Computed values

* amorphous InGaZnO₄ generated with a cooling rate of 270 K/ps, In atom (bonded to 5 O at 2.02 to 2.32 Å), undefected host, quenched structure no. 6: HSE06 on r2SCAN geometries (remark: such values missed their lab check, which had only other elements; a learned potential made the glass) ¹¹⁵In quadrupolar coupling constant C_Q 227 MHz